Simulation summary

compound	space group	functional	average Bader volume of Na [Å3]	average Bader volume of Li [Å3]	average Bader volume of Be [Å3]	average Bader volume of H [Å3]
Na3LiBe2H8	P-3m1	r2SCAN	9.2	3.5	2.1	12.6